AsB4P2Sb [P3m1, #156]
functional: r²SCAN
formation energy: -0.05 eV/atom

AlSr6Zn [Cmmm, #65]
functional: r²SCAN
formation energy: -0.08 eV/atom

NaS4Sn2Y [P2/m, #10]
functional: HSE
remark: doubtful: it includes the strain energy of another functional's geometry
formation energy: -1.11 eV/atom

Cu2HgSe4Si [I-42m, #121]
functional: HSE
formation energy: -0.43 eV/atom

Cu3Ga2Sn [Amm2, #38]
functional: PET-OMAD-S (machine-learned potential)
formation energy: 0.04 eV/atom

BiLaO3 [C2/m, #12]
functional: GGA-PBEsol
formation energy: -2.34 eV/atom

Li2Ge2Se3 [C2/m]
functional: rVV10
remark: doubtful: it includes the strain energy of another functional's geometry
formation energy: -0.61 eV/atom

MnNi5P [P4/mmm, #123]
functional: r²SCAN
remark: doubtful: it includes the strain energy of another functional's geometry
formation energy: -0.35 eV/atom